RPBE on rescaled rev-vdW-DF2 geometries gives a single In_Al defect 4.0 Å beneath the Al-terminated Al₃Ti(110) surface (remark: the same calculation in rev-vdW-DF2 missed its lab check on pure metals; not fully relaxed) a ΔE for host + InH₃(g) → host with In in place of one Al + 3/2 H₂(g) + Al(s) of -0.74 eV. r2SCAN gives a Zn atom (bonded to 5 O; to 4 O without the defect; 2.40 Å from the defect) at interstitial H (charge -1; as a hydroxyl; nearest metals Zn at 2.3 Å, Zn at 2.4 Å, Zn at 2.5 Å, In at 2.5 Å and Zn at 2.7 Å) in amorphous 2:1:3 indium-gallium-zinc oxide (remark: such values missed their lab check; a learned potential made the glass; it may ionize in a larger cell; metals trap two of the electrons, and in HSE06 such forms are almost never as stable as charge +1; includes a lasting rearrangement of the glass; the sign means little, as η is near 1) a C_Q (e²qQ/h) of ⁶⁷Zn of 16.6 MHz and an electric field gradient asymmetry parameter of 0.99. transition-state theory on optB88-vdW//r²SCAN+rVV10 predicts that (ethylcyclopentadienyl)(pyrrolyl)ruthenium adsorbed on methylated amorphous SiO2 (a model of SiOCH), with 2.8 Si-CH3 and 1.4 OH per nm² (1.45 nm² cell, gas at 10 Pa) (remark: not checked against measurements; one patch of a glass that a learned potential made; the slab may have a lower form) has a log10(equilibrium coverage) of the molecularly adsorbed species at 250 °C, as a fraction of sites and with reactions neglected of -2.9. LAK on r²SCAN geometries predicts that an O atom (bonded to 2 In, 1 Ga and 1 Zn; to 2 In and 1 Ga without the defect; 3.04 Å from the defect) at interstitial H (charge -1; as a hydroxyl; nearest metals Ga at 2.5 Å, Ga at 2.5 Å, Zn at 2.6 Å, Zn at 3.0 Å and In at 3.3 Å) in glassy InGaZnO₄ (remark: such values missed their lab check; a learned potential made the glass; it may ionize in a larger cell; metals trap two of the electrons, and in HSE06 such forms are almost never as stable as charge +1; includes a lasting rearrangement of the glass) has an electric quadrupole coupling constant C_Q of the O-17 nucleus of -3.79 MHz. r2SCAN gives Cu migration by the vacancy mechanism in WC in P-6m2 (on C's site, paired with a vacancy of C) (remark: not checked against measurements; activation energies built on it missed their lab check) an activation energy for migration within the (001) plane of 2.83 eV, an Em (3D), upper bound of 5.18 eV and a highest saddle-point energy for solute jumps, relative to the most stable solute–vacancy pair of 0.56 eV. scalar-relativistic r²SCAN predicts that an isolated Ar⁰–Ni⁰ atom pair (head-on approach along the lowest potential curve found, at the stated c.m. energy) (remark: not checked against measurements) has a minimum internuclear distance at a collision energy of 1 eV of 1.910 Å, a minimum internuclear distance at a collision energy of 3 eV of 1.643 Å, a minimum internuclear distance at a collision energy of 10 eV of 1.396 Å, a minimum internuclear distance at a collision energy of 30 eV of 1.164 Å, a minimum internuclear distance at a collision energy of 100 eV of 0.900 Å and a minimum internuclear distance at a collision energy of 300 eV of 0.693 Å. r2SCAN gives Pd-segregated Mo(001)/TiN(001) coincidence interface (one solute atom per 0.79 nm², with TiN strained -0.7% and -0.7% to fit a 8:9 surface-cell match at 45° rotation) (remark: this method missed its lab check; an idealized interface, with no sites tried inside the TiN) a change in ideal work of separation per segregant atom, Rice-Wang thermodynamic model, segregant on the Mo fracture surface (negative if embrittling) of 0.66 eV and a segregation-induced change in ideal work of fracture per unit area, solute ending up on the Mo fracture surface of 0.13 J/m2. r²SCAN+rVV10 predicts that the etch step CCl4(g) → CCl3 (on 3 Cu) + Cl (on 3 Cu), where the CCl3 is held only through its Cl, with no bond from its C to the surface (CCl4 breaking its C-Cl bond) on uncovered Cu(111) surface (0.88 nm² surface cell) (remark: not checked against measurements; a far lower form of the product probably exists) has an E(product) − E(separated reactants) of -1.88 eV. PBEsol on HSE06 geometries gives La substituting for Zr (La_Zr) in monoclinic ZrO₂ (charge +2, spin 3/2, about C1 symmetry, nucleus: Zr with 7 O at 2.03 to 2.33 Å, 5.72 Å from the atom with the most spin) (remark: a lower, rearranged state exists) a CQ(⁹¹Zr) of 24.2 MHz and a Voronoi spin population of the atom of 0.006 electrons. r2SCAN predicts that the N–H complex (N_O–Hᵢ) in monoclinic HfO₂ (charge 0, at a 3-fold site of O, C1 symmetry, local vibrational mode: the highest of 2, mainly a stretch of N-H) has a kinetic energy distribution (KED) fraction for the H atom in the defect of 0.94 and a kinetic energy distribution (KED) fraction for the N atom in the defect of 0.06. harmonic transition-state theory on optB88-vdW//rev-vdW-DF2 gives the reaction Co(acac)2* → Co(CH3C(O)CHC(CH2)O)(acac)* + H* on Al/Co-terminated CoAl(110) (acac: acetylacetonate) (remark: the same calculation in rev-vdW-DF2 missed its lab check on barriers) a reactive sticking coefficient at 300 °C (log10) of 0.0. HSE06 gives S substituting for O (S_O) in ordered Hf₀.₅Zr₀.₅O₂ in Pc (ordered alloy, ground-state structure in each charge state) (remark: the supercell may bias an open shell's anisotropy; not checked against measurements) a change in defect formation energy at -1.5% volumetric strain under hydrostatic deformation, charge state -1, Fermi level at the VBM of 241 meV, a change in defect formation energy at +1.5% volumetric strain under hydrostatic deformation, charge state -1, Fermi level at the VBM of -230 meV, a change in defect formation energy at -2% biaxial strain in the (001) plane for charge state -1, with the Fermi level at the VBM of 448 meV, a change in defect formation energy at +2% biaxial strain in the (001) plane for charge state -1, with the Fermi level at the VBM of -418 meV, a formation energy relative to the unstrained crystal at -1% strain under [100] uniaxial stress, charge -1, Fermi energy at the valence band edge of 46 meV and a formation energy relative to the unstrained crystal at +1% strain under [100] uniaxial stress, charge -1, Fermi energy at the valence band edge of -42 meV. r²SCAN+rVV10//rev-vdW-DF2 gives the reaction Al(CH3CH(CH2)CH3)2(CH2CHCH2)* → Al(CH3CH(CH2)CH3)2* + CH2CHCH2* on Al/Ni-terminated NiAl(110) (remark: the same calculation in rev-vdW-DF2 missed its lab check) an activation barrier relative to the adsorbed reactant of 0.16 eV and an energy of the activated complex relative to the reactant in the gas phase of -1.68 eV. ωB97M-V//ωB97X-D3(BJ) predicts that the gas-phase dissociation Rh(O2CH) → Rh + O2CH (remark: not checked against measurements; a ground state's spin is unsure; an atom's spin-orbit lowering may be too small) has an energy required to break the bond at T = 0 K of 3.95 eV. HSE06 predicts that a regular Si–O bond near the a-SiO₂/a-InGaZnO₄ interface (model 2) (0.8 Å into the amorphous SiO2 from interface 2, total charge 0, reaction: Si-O + H2 → Si-H + H-O) (remark: one path at one site in one model; an end point may not be fully relaxed; the path dips below its start; not checked against measurements) has an energy of the reaction-path starting point relative to the neutral site and H₂ at infinite separation of 0.30 eV. r2SCAN predicts that interstitial Co in alpha-Al2O3 in R-3c (in its lowest form at each charge) (remark: not checked against measurements) has a charge-state +2 relaxation volume, Fermi level pinned to the valence band edge of 12.4 Å3 and an Ω_rel for q = +2 with EF at the conduction-band minimum of 28.3 Å3.